Computed values

compound & symmetry & system & functional & static dielectric constant ε$_s$ (AMSET input) & effective polar optical phonon energy [meV] \\
\hline
InGaTe$_2$ & Cm, monoclinic & - & phonons at Γ and the response to a field (r²SCAN+rVV10) & 11.5 & 20 \\
NaCu2AsSe4 & I-42m & temperature: 600, bands: hse06, carriers: holes, doping: 19 & phonons at Γ and the response to a field (r²SCAN) & 15.2 & 9 \\
Hg$_4$As$_3$P$_5$ & P1, triclinic & temperature: 600, bands: hse06, carriers: holes, doping: 19 & phonons at Γ and the response to a field (r²SCAN+rVV10) & 17.3 & 10 \\
La$_3$Ag$_3$Bi$_4$ & I-43d, cubic & temperature: 900, bands: hse06, carriers: holes, doping: 19 & phonons at Γ and the response to a field (r²SCAN) & 33.1 & 12 \\
PbHfSe$_3$ & Pnma, orthorhombic & temperature: 600, bands: hse06, carriers: electrons, doping: 19 & phonons at Γ and the response to a field (r²SCAN+rVV10) & 24.3 & 18 \\
WMoTe$_4$ & Cm, monoclinic & temperature: 600, bands: hse06, carriers: holes, doping: 19 & phonons at Γ and the response to a field (r²SCAN) & 14.6 & 29 \\
cinnabar HgTe & P3121 & temperature: 300, bands: hse06, carriers: holes, doping: 19 & phonons at Γ and the response to a field (r²SCAN+rVV10) & 32.7 & 9 \\
Cu$_3$PSe$_3$S & Cm, monoclinic & - & phonons at Γ and the response to a field (r²SCAN) & 14.3 & 27 \\
ScInS$_2$ & R-3m, rhombohedral & temperature: 600, bands: hse06, carriers: holes, doping: 19 & phonons at Γ and the response to a field (r²SCAN) & 69.3 & 23 \\
PbPtSe$_3$ & Pnma, orthorhombic & temperature: 600, bands: hse06, carriers: electrons, doping: 19 & phonons at Γ and the response to a field (r²SCAN+rVV10) & 31.7 & 10 \\
HgAs$_2$ & P4$_1$2$_1$2, tetragonal & temperature: 600, bands: hse06, carriers: electrons, doping: 19 & phonons at Γ and the response to a field (r²SCAN) & 23.0 & 8 \\
Ba$_2$Pb$_3$O$_8$ & C2/m, monoclinic & temperature: 900, bands: hse06, carriers: electrons, doping: 19 & phonons at Γ and the response to a field (r²SCAN) & 11.7 & 48 \\
Ag$_2$CdGeTe$_4$ & I-4, tetragonal & temperature: 600, bands: hse06, carriers: electrons, doping: 19 & phonons at Γ and the response to a field (r²SCAN+rVV10) & 13.9 & 16 \\
LuCuZnAsP & P3m1, trigonal & temperature: 900, bands: hse06, carriers: electrons, doping: 19 & phonons at Γ and the response to a field (r²SCAN) & 25.3 & 27 \\
Cu$_2$SiTe$_3$ & Cc, monoclinic & temperature: 600, bands: hse06, carriers: electrons, doping: 19 & phonons at Γ and the response to a field (r²SCAN) & 15.9 & 27 \\
AuAlSiTe4 & I-4 & temperature: 600, bands: hse06, carriers: holes, doping: 19 & phonons at Γ and the response to a field (r²SCAN+rVV10) & 12.3 & 25 \\